We ran DFT (r2SCAN) on TiGeO4(100) surface (space group #65) (O termination above TiGeO2, from the bulk band edges) and found that its VBM depth below vacuum is 7.79 eV.